Calculated properties

According to r2SCAN meta-GGA, HfO₂ (P2₁/c, #14) (baddeleyite structure, axes a < b < c, β = 100°, in shear on (110) along [001], other stresses relaxed) has a Hf-O bond length (most elongated bond of this type) under a shear strain of 13.1% of 2.448 Å and a Hf-O bond length (most elongated bond of this type) under a shear strain of 13.6% of 2.469 Å.